Calculated properties

- m-hafnium oxide, Sn–Sn defect pair (Sn_Hf–Sn_Hf), charge +1, spin 1/2, about C1 symmetry, nucleus: O with 3 Hf at 2.04 to 2.19 Å, 2.65 Å from the atom with the most spin: r2SCAN on HSE06 geometries quadrupole coupling eQVzz/h of ¹⁷O -2.02 MHz, net spin on the atom (in its Voronoi cell) 0.106 electrons